Simulation summary

RPBE predicts that N2 on Ir(111) precovered with 0.25 ML O in fcc sites, (2×2) cell (undissociated, 0.98 molecules/nm²) has a shortest bond from adsorbate N to surface Ir of 1.95 Å.